Computed values

RPBE//rev-vdW-DF2 gives SiH₃CH₃* splitting into CH₃* and SiH₃* on the (112) facet of tetragonal MoSi₂, Si-terminated, with 1.8 C₆H₆ per nm² preadsorbed (lateral cell area: 1.65 nm²) (remark: the clean surface was searched harder than the layer; the clean surface's cell may differ in width) a TS energy shift, covered minus clean surface, gas-referenced of 0.47 eV.
DD-PBE0 on HSE06 geometries gives the germanium–germanium complex (Ge_Y–Ge_Y) in cubic Y₂O₃ (Ia-3, No. 206) (charge -1, spin 1/2, on the Y site with 6 O at a mean 2.28 Å and the Y site with 6 O at a mean 2.28 Å, about C1 symmetry, nucleus: O with 1 Ge at 1.87 Å and 3 Y at 2.36 to 2.45 Å, 1.87 Å from the atom with the most spin) (remark: this charge is never the stable one) an isotropic ¹⁷O hyperfine constant A_iso of -74.1 MHz, a ¹⁷O dipolar hyperfine coupling T (A∥ = a_iso + 2T) of -17.3 MHz, an electric quadrupole interaction constant eQV_zz/h of O-17 of -4.43 MHz and an atomic spin population (Voronoi partitioning) of 0.107 electrons.
HSE06 on r2SCAN geometries predicts that an In atom (bonded to 6 O; 3.96 Å from the defect) at an O vacancy holding one H (charge +1; as H on metal; the missing O was bonded to 1 Ga and 3 Zn; nearest metals Zn at 1.8 Å, Zn at 2.0 Å, Zn at 2.3 Å, Ga at 2.9 Å and Zn at 3.4 Å) in a-InGaZnO (In:Ga:Zn = 2:1:3) (remark: such values missed their lab check, which had only other elements; a learned potential made the glass) has an indium-115 quadrupolar coupling C_Q of 184 MHz.
DFT-r2SCAN predicts that the Al primary knock-on atom (PKA) in AlAs (F-43m, No. 216) (144-atom simulation box at 0 K, individual trajectory at recoil energy 10.9 eV, 4 bonded As neighbours, impulse along [0.27 -0.77 1] at 48° to the direction towards one of them, Al atom 3.9 Å forward along the recoil axis and 1.0 Å off it) (remark: not checked against measurements) has a stored energy of the relaxed damage of 5.43 eV.
DFT-r2SCAN gives carbon incorporated on the fluorine sublattice in fluorite CaF₂ (remark: the spin is unsure) a N_unpaired (q = -3) of 0.0.
LAK on r2SCAN geometries gives an O atom (bonded to 1 In and 4 Zn at 1.96 to 2.46 Å) in amorphous In-Zn oxide (In:Zn = 1:2) (defect-free, quenched sample 3) (remark: such values missed their lab check; a learned potential made the glass) an oxygen-17 quadrupolar coupling C_Q of 1.16 MHz.
HSE06 on r2SCAN geometries predicts that a Zn atom (bonded to 4 O; 2.08 Å from the defect) at an O vacancy (charge 0; the missing O was bonded to 2 In and 1 Zn; nearest metals In at 1.5 Å, In at 1.9 Å, Zn at 2.1 Å, Zn at 3.6 Å and In at 3.6 Å) in amorphous oxide of In and Zn in the atomic ratio 2:1 (remark: such values missed their lab check; a learned potential made the glass; includes a lasting rearrangement of the glass) has a ⁶⁷Zn C_Q of -21.4 MHz.
r2SCAN+rVV10 predicts that the etch step (*N)2(*NH)SiCl + HF(g) → (*N)2(*NH)SiF + HCl(g) (HF replacing Cl) on NH₂/NH-terminated β-Si₃N₄(0001) (6.0 NH₂/nm², 6.0 NH/nm²) (1.50 nm² slab model) (remark: this method missed its lab check on barriers) has an activation energy E_a with respect to the adsorbed reactant state of 1.74 eV.
DFT-HSE06 gives an C atom in an interstitial position near the boundary between nitrided SiO₂ and 4H-SiC polar faces (5.9 Å into the 4H-SiC from interface 1, the Si face, (0001), of 4H-SiC against nitrided SiO2, bonded to 1 C + 2 Si at charge +2, bonded to 1 C + 3 Si at charge -2) (remark: one site in one model; this method missed its lab check) an effective Hubbard correlation energy U of the defect at charge +1 of 0.70 eV.
r2SCAN on HSE06 geometries predicts that the niobium–barium complex (Nb_Hf–Ba_Hf) in monoclinic HfO₂ (charge 0, spin 1/2, about C1 symmetry, nucleus: Hf with 7 O at 2.00 to 2.77 Å, 2.77 Å from the atom with the most spin) (remark: this charge is never the stable one) has an atomic spin population (Voronoi partitioning) of -0.009 electrons.
r2SCAN+rVV10 predicts that an isolated Co adatom on Ta(110) whose top layer contains Ir at a fraction of 1/4 (remark: the added element's arrangement is assumed) has a shortest distance to an Ir atom at the most stable adsorption site of 2.43 Å, a height h at the preferred adsorption site, above the top atom of the clean surface of 1.48 Å, a net atomic charge from Bader analysis at the most stable site of -0.33 e and an adatom local spin magnetic moment, magnitude, by Hirshfeld analysis at the energetically most favourable site of 1.88 Bohr magnetons.
r2SCAN with half a core hole predicts that an O atom (neighbours Ga at 1.93 Å (which has 5 O), In at 2.12 Å (6 O), In at 2.23 Å (6 O), In at 2.26 Å (6 O)) in amorphous oxide of In and Ga in the atomic ratio 2:1 (undefected host, quenched structure no. 3, broadening width 1 eV, energies corrected to reproduce the experimental peak in ZnO) (remark: not checked against measurements; a learned potential made the glass) has a σ_peak (O K-edge absorption, 1st of 3 peaks) of 0.83 Mb, a σ_peak (O K-edge, 2nd of 3 peaks) of 1.01 Mb and an O K-edge XANES intensity at the top of peak 3 of 3 (as a cross section) of 1.29 Mb.
RPBE//rev-vdW-DF2 gives P-covered RuAl(110) surface with Al/Ru termination (atomic P adlayer) (lateral cell area: 1.01 nm²) (remark: not checked against measurements) a mean energy of formation per adsorbate from PH₃(g) and H₂(g) at 13.8 per nm² of -0.69 eV and a mean energy of formation per adsorbate from PH₃(g) and H₂(g) at 15.8 per nm² of -0.49 eV.
DFT-r2SCAN predicts that P on Ge's site next to P on Si's site in zinc-blende SiGe (F-43m) (an ordered alloy, charge 0, C3v symmetry, atom: the defect's P nearest to Ge, with 3 Ge as neighbours) has a single-atom spring constant k_max along the stiffest direction with all other atoms clamped of 12.1 eV/Å², an on-site force constant along the intermediate principal axis (all other atoms fixed) of 12.1 eV/Å² and a self-force constant along the softest principal axis with the rest of the lattice frozen of 4.81 eV/Å².
DFT-PBEsol gives the band of the symmetric Ge-Si stretch of Si bonded to two Ge (one mode per cell) at the reacting site after the step SiH2* → Si* + H2(g) (bridging the two atoms of one dimer (Ge and Ge)) on otherwise H-covered Si(001)-2×1, with its top layer of Ge (2.4 nm² cell) (remark: the product may have lower forms) a harmonic vibrational frequency of 383 cm⁻¹.
LC-ωPBE-D3(BJ)/SMD//B3LYP-D4 gives the aqueous cleavage of the Ti-N bond of Ti(OH)3-NHTi(OH)3 (a cluster model of the oxidised surface of a nitride of Ti) by water (helped by NH3) (3 further explicit waters, etchant at 1 mol/L, hydrolysis) (remark: this method missed its lab check; includes the metal's uptake of water; the metal may hold too few waters; forms with a further bridge, which can be much lower, were left out) a relative Gibbs free energy of the Ti–N cleavage TS at 25 °C (separated reactants = 0) of -16.0 kJ/mol.
DFT-r2SCAN gives a Zn atom (bonded to 4 O; 2.43 Å from the defect) at interstitial H (charge +1; as a hydroxyl; nearest metals Zn at 2.4 Å, Ga at 2.5 Å, Zn at 2.6 Å, Zn at 2.6 Å and Zn at 2.8 Å) in amorphous oxide of Ga and Zn in the atomic ratio 1:5 (remark: not checked against measurements; a learned potential made the glass; includes a lasting rearrangement of the glass; without the cell's charged background, about 0.2 eV higher per unit of positive charge; with the core hole its sign may differ) an initial-state Zn 1s core-level binding energy shift relative to the Zn average in the defect-free film of 0.40 eV and a defect-induced initial-state shift in the Zn 1s binding energy of the same atom of 0.20 eV.
r2SCAN+rVV10//rev-vdW-DF2 predicts that the surface step Rh(CH₂CHCH₂)₂* + H* → Rh(CH₂CHCH₂)* + CH₃CHCH₂* on the (100) face of rhodium (remark: the same calculation in rev-vdW-DF2 missed its lab check; the saddle is only one stage's, and another may be higher; DFT didn't follow the whole path) has an E_a relative to separately adsorbed reactants of 0.98 eV.
r2SCAN+rVV10 gives a Br atom (in Br2Ti; bonded to Ti; one of 2 alike) of the adsorbed product of the step O-H* + O-TiBr3* → (O)2TiBr2* + HBr (earlier: TiBr4 binds at O-H and loses Br as HBr) on amorphous SiO2 with 4.1 OH per nm² (coverage 0.69 per nm²) (remark: one small patch, and a learned potential made the glass; the surface is metastable, as it has a lower form; the product may have lower forms) a bond length d(Br-Ti) of 2.34 Å and a vertical offset Δz from the highest non-H atom of the pre-adsorption surface of 2.5 Å.
PBEsol on rescaled r2SCAN geometries predicts that the Cl-O pair (Cl on Ni's site and O off-centre on a vacant Ni site) in NiAl (Pm-3m) (CsCl type structure, 108-site supercell, 2.65 Å apart, on lattice sites 2.86 Å apart, sharing 2 host neighbours, O beside 4 Al and 1 Ni) (remark: not checked against measurements; may include binding to the vacancy beside O; the interaction reaches far, so further shells and periodic images may matter) has a binding energy (positive for attraction) of 0.482 eV.
DFT-HSE06 gives Pᵢ diffusion in bixbyite Sc₂O₃ (path: the lowest for long-range travel, charge -1) (remark: a rival form or path lies close; not checked against measurements) a migration volume (positive if pressure raises the barrier) of 2.3 Å³, a strain derivative of the migration barrier for biaxial strain in the (001) plane (tensile positive), minimum over orientations of -81 meV/%, a highest slope of migration energy vs. tensile biaxial strain in the (001) plane among hop orientations of 71 meV/%, a min. dE_m/dε over orientations (uniaxial stress ∥ [110], tensile ε > 0) of -135 meV/% and a (∂E_m/∂ε)_max over orientations, uniaxial stress along [110], tension positive of 74 meV/%.
PBE0-D3(BJ)//ωB97X-D3(BJ) gives the gas-phase dissociative ionization e⁻ + BH2(NiPr2) → BH(NiPr2)⁺ + H + 2 e⁻ (remark: not checked against measurements) a 0 K thermochemical threshold energy of 10.19 eV.
HSE06 on r2SCAN geometries gives a Zn atom (bonded to 4 O; 3.74 Å from the defect) at an O vacancy (charge 0; the missing O was bonded to 4 Zn; nearest metals Zn at 1.5 Å, Zn at 1.6 Å, Zn at 1.7 Å, Zn at 2.9 Å and Zn at 3.2 Å) in a-InGaZnO (In:Ga:Zn = 5:1:6) (remark: such values missed their lab check; a learned potential made the glass) a ⁶⁷Zn C_Q of 23.6 MHz.
DFT-r2SCAN gives an O atom (bonded to 3 In and 1 Ga; 3.11 Å from the defect) at an O vacancy with one H 2.1 Å away (charge -1; as H on metal; the missing O was bonded to 1 In and 2 Ga; the metals nearest to the vacant site are Ga at 1.4 Å, In at 1.7 Å, Ga at 2.5 Å, Ga at 3.4 Å and Ga at 3.4 Å) in amorphous oxide of In and Ga in the atomic ratio 1:1 (remark: such values missed their lab check; a learned potential made the glass; the structure isn't a minimum in HSE06; metals trap two of the electrons, and in HSE06 such forms are almost never as stable as charge +1; the sign means little, as η is near 1) an oxygen-17 quadrupolar coupling C_Q of -1.33 MHz and an asymmetry parameter η of the electric field gradient tensor of 0.93.